Relaxed structures from a DFT study of cleavage through a sheet of Cr on Ir sites in the (111) plane of Ir (Fm-3m); 3.91 Cr per nm² or 1 per 4 primitive cells of the plane, neutral cell, cut between atomic planes 2.22 Å apart

They can include metastable forms, forms that only their symmetry keeps from distorting, and reference structures, such as a clean host or a free molecule. Many lattices were held, and may come from another functional. Learned potentials proposed many of the starting structures, and made any amorphous part.

A slab (1 Cr and 27 Ir atoms, net moment 1.8 μB), relaxed in r2SCAN with the first 4 atoms held:
28
Lattice="5.4355 0 0 2.7177 4.7073 0 0 0 25.8" pbc="T T F"
Ir 1.359 0.784 12.907
Ir 4.077 0.784 12.907
Ir 2.718 3.137 12.907
Ir 5.436 3.137 12.907
Ir 1.359 0.784 6.303
Ir 4.077 0.785 6.304
Ir 2.719 3.137 6.304
Ir 5.435 3.137 6.304
Ir 2.719 1.569 8.463
Ir 5.435 1.569 8.463
Ir 4.077 3.921 8.463
Ir 6.795 3.922 8.467
Ir 0.001 0 10.676
Ir 2.718 0 10.676
Ir 1.359 2.352 10.676
Ir 4.077 2.353 10.68
Ir 2.717 1.568 15.137
Ir 5.437 1.568 15.137
Ir 4.077 3.923 15.137
Ir 6.795 3.922 15.111
Ir 0.008 0.003 17.352
Ir 2.711 0.003 17.352
Ir 1.359 2.345 17.352
Ir 4.077 2.353 17.368
Ir 4.077 0.797 19.501
Ir 2.73 3.131 19.501
Ir 5.425 3.131 19.501
Cr 1.359 0.784 19.597

A periodic cell of the crystal with a sheet of the guest (CrIr27, net moment 1.7 μB), relaxed in r2SCAN:
{"group": "R-3m", "cell": {"a": 5.435, "c": 46.615}, "sites": [["Cr", "3a", 0, 0, 0], ["Ir", "6c", 0, 0, 0.1428], ["Ir", "6c", 0, 0, 0.2861], ["Ir", "6c", 0, 0, 0.4289], ["Ir", "9e", 0, 0.5, 0], ["Ir", "18h", 0.0001, 0.5, 0.5716], ["Ir", "18h", 0.0002, 0.5001, 0.8572], ["Ir", "18h", 0.0009, 0.5004, 0.7139]]}
